Crystal	System	Theory	Remark	Stable charge across the gap of amorphous InGa3Zn2O8 [e]
O-vacancy defect near the interface of an amorphous HfO2 film on amorphous InGa3Zn2O8	2.0 Å from interface 1 in a-HfO2, coordinated by 3 Hf and 1 Zn	r2SCAN	one site in one model; shallow levels aren't counted; includes a wider rearrangement of the stack; a lower structure may be missing	2